SevenNet-l3i5 (machine-learned potential) run on chalcopyrite MgSiAs₂, Mg-site Lu, 1/16 substitution finished: substitution energy = -0.33 eV
r2SCAN meta-GGA run on B₄C (space group Cm, No. 8), C-site As (site 1 of 3), 1/12 substitution finished: substitution energy = 4.25 eV
r²SCAN+SOC run on SnGe₂Se₂Te (space group P3m1, No. 156), Ge-site Ga (site 2 of 4), 1/12 substitution (remark: doubtful: it includes the strain energy of another functional's geometry) finished: substitution energy = -0.16 eV
rev-vdW-DF2 run on Ba₅Bi₂O₂ (space group P4/mmm, No. 123), Bi-site Sn (12-fold site), 1/8 substitution (remark: doubtful: it includes the strain energy of another functional's geometry) finished: substitution energy = 1.21 eV
MS-B86bl run on Al2PAs (space group P1), Sb substituting for As (site 4 of 4), 1 in 8 (remark: doubtful: it includes the strain energy of another functional's geometry) finished: substitution energy = 1.17 eV
r2SCAN meta-GGA run on ZnSnAsSb (space group I2₁2₁2₁, No. 24), Sn-site In, 1/8 substitution finished: substitution energy = -0.15 eV
DFT (PBEsol) run on MoPd₆Al (space group P4/mmm, No. 123), Al-site Sn, 1/4 substitution finished: substitution energy = 0.77 eV
HSE06 hybrid DFT run on YRu₂Ga₂B (space group P4/mmm, No. 123), Ru-site Au, 1/8 substitution (remark: doubtful: it includes the strain energy of another functional's geometry) finished: substitution energy = 2.08 eV